With HSE06 hybrid DFT, we obtain for Gd<sub>2</sub>HfO<sub>5</sub> in Pnma, orthorhombic a computed minimum vertical gap between the valence and conduction bands of 5.47 eV and a computed E<sub>g</sub>^SOC of 5.41 eV.
With r2SCAN meta-GGA, we obtain for Sr3Rh4Sb4 in Immm a Rh 4d orbital occupancy per atom of 8.6, a rhodium 4d band centre (filled states only, Fermi level at zero) of -2.27 eV, a Sb 5s orbital occupancy per atom of 1.6, an antimony 5s band centre (filled states only, Fermi level at zero) of -9.96 eV, a Sb 5p orbital occupancy per atom of 3.7 and an antimony 5p band centre (filled states only, Fermi level at zero) of -3.33 eV.
Calculations on CuAsS<sub>2</sub> in Pna2<sub>1</sub>, orthorhombic with r2SCAN meta-GGA yield a c-axis hole effective mass of 0.76 m_0, a hole effective mass along a of 1.1 m_0 and a m<sub>h</sub>* along b of 6.2 m_0.
Calculations on Ca<sub>5</sub>Pb<sub>9</sub>MnSi<sub>9</sub>O<sub>33</sub> in P-6, hexagonal with r2SCAN+U yield a mean Ca Bader volume of 11.9 Å3, a mean Pb Bader volume of 26.1 Å3, a mean Mn Bader volume of 11.4 Å3, a mean Si Bader volume of 2.8 Å3 and a mean O Bader volume of 15.5 Å3.
Calculations on VMoB4 in Immm with r2SCAN meta-GGA yield a density of electronic states at ε<sub>F</sub> of 0.42 per eV per atom.
With r2SCAN meta-GGA, we obtain for Mg<sub>3</sub>MnNi<sub>2</sub> in Fd-3m, cubic an electric field gradient V<sub>zz</sub> at Mg of -1.37 ×10²¹ V/m², a quadrupole asymmetry parameter for magnesium of 0.99, a magnitude of the Mg quadrupole coupling constant of 6.58 MHz, a highest-frequency Mg NQR line of 1.74 MHz, an electric field gradient V<sub>zz</sub> at Mn of -4.08 ×10²¹ V/m² and a quadrupole asymmetry parameter for manganese of 0.00.
With r2SCAN meta-GGA, we obtain for La2Au6In in P-3m1 a reflectivity at 450 nm of 53 %, a reflectivity at 550 nm of 61 %, a reflectivity at 633 nm of 61 % and a reflectivity at 650 nm of 60 %.
Calculations on CaY4In5 in P4/mmm with r2SCAN meta-GGA yield an elastic shear modulus of 23.3 GPa, an E-modulus of 61.3 GPa, a lateral contraction ratio ν of 0.32, a density of 6.00 g/cc, a K of 55.3 GPa and a universal anisotropy index A^U of 4.7.